At the optB88-vdW//rev-vdW-DF2 level, the reaction BOC(CH3)(CHC(CH3)(O))* → acac* + B* on Cu(111) (acac: acetylacetonate) (remark: the same calculation in rev-vdW-DF2 missed its lab check) shows a reaction barrier measured from the adsorbed reactant of 2.09 eV.
At the r2SCAN on HSE06 geometries level, N on O's site next to interstitial H in Si2N2O (Cmc21) (charge +1, spin 1/2, about Cs symmetry, nucleus: N with 3 Si at 1.70 to 1.74 Å, 2.7 Å from the atom with the most spin, mean of 2 alike) shows a ¹⁴N nuclear quadrupole coupling constant of -1.15 MHz and a N↑ − N↓ in the atom's Voronoi cell of 0.137 electrons.
At the rev-vdW-DF2 on r2SCAN+rVV10 geometries level, a single Sb adatom on free-standing monolayer h-BN containing a B monovacancy with its 3 edge atoms substituted by O (remark: not checked against measurements; assumes that the spin changes freely) shows a through-plane migration barrier across the sheet from the landing site of 4.84 eV.
At the RPA@PBEsol//r2SCAN+rVV10 level, SiMe3(OMe) adsorbed on a free monolayer of MoS2 (coverage 0.72 per nm², intact) (remark: not checked against measurements) shows an energy of adsorption, negative when adsorption is favorable of -0.34 eV.
At the rev-vdW-DF2 level, 2-atom Cu cluster on F-covered Si(100)-(2×1), each dimer atom bearing one F (lowest form found, including any reaction with the surface) (remark: the same calculation in r2SCAN+rVV10 missed its lab check; an atom lies within the surface; it reacts with the surface, and a lower structure may well be missing) shows a formation energy per atom with respect to bulk metal of 1.33 eV and a binding energy per atom relative to free atoms (positive = bound) of 2.27 eV.
At the ωB97M(2)//PBE0-D3(BJ) level, the gas-phase reaction Cd(OiPr)2 → Cd(OiPr) + OiPr (remark: not checked against measurements) shows a bond dissociation enthalpy (BDE) at 298 K of 295.7 kJ mol⁻¹.
At the HSE06 ΔSCF on r2SCAN+rVV10 geometries level, an O atom (in C8H13HfO; bonded to C and Hf; accepting an H bond from O) of the adsorbed product of the step O-H* + Hf(MeCp)2Me(OMe) → O-Hf(MeCp)Me(OMe)* + MeCpH on silanol-terminated SiO₂ (α-cristobalite, (101) face) with 4.9 single ≡Si–OH sites per nm² (coverage 0.61 per nm²) (remark: its lab check passed, but had no case like this; the product may have lower forms) shows an O 1s binding energy (referenced to the vacuum level of the adsorbate-free surface, calibrated to one measured line) of 537.18 eV and an O 1s core-level shift with respect to the substrate line of -0.78 eV.
According to r2SCAN+rVV10, a free-standing (100) film of 6 cation layers cut from monoclinic (P21/c) HfO2 (with 2 HCl taken up on each face per 27 Å² cell) (remark: not checked against measurements; sensitive to the arrangement of H; the k-mesh can miss a band edge) has a mean ionization potential (IP) of the top and bottom surfaces of 7.95 eV, a mean electron affinity of the two faces of 3.92 eV and a computed energy gap (counting any surface states) of 4.03 eV.
At the r2SCAN+rVV10//rev-vdW-DF2 level, the dissociation of adsorbed CHOH into adsorbed HCO and H on Pt(111) (remark: the same calculation in rev-vdW-DF2 missed its lab check) shows a reaction barrier measured from the adsorbed reactant of 0.32 eV.
According to HSE06 ΔSCF, a Ga atom (bonded to 3 O at 1.83 to 1.92 Å and 1 N at 1.91 Å; bonded to the added N; 0.5 Å into the amorphous InGaZn4O7 from the interface) at an O vacancy with added NH (charge 0; 1.2 Å into the amorphous InGaZn4O7 from the interface) in a stack of amorphous HfO2 on amorphous InGaZn4O7 (remark: atoms' shifts narrowly missed their lab check; one small model of the interface) has a Ga 2p XPS peak shift toward higher binding energy from the average position inside the amorphous InGaZn₄O₇ before the defect is introduced of -0.39 eV.
At the RPBE on rescaled PBEsol geometries level, a free-standing 0.8 nm thick (110) film of CoAl (Pm-3m) (4 atomic layers) shows a density of states at the Fermi level of 0.768 states/(eV atom).
According to r2SCAN ΔSCF on r2SCAN+rVV10 geometries, an N atom (bonded to 2 H and C, and to Si of the surface) of intact adsorbed aniline on clean β-Si₃N₄(0001) surface (coverage 0.67 per nm²) (remark: not checked against measurements; the surface is metastable, as it has a lower form) has a N 1s binding energy minus that of N bonded to 2 H and C in gas-phase aniline of 2.03 eV, an initial-state part of the N 1s shift (relative to N bonded to 2 H and C in gaseous aniline) of 3.46 eV and a final-state (screening) part of the N 1s shift (relative to N bonded to 2 H and C in gaseous aniline) of -1.43 eV.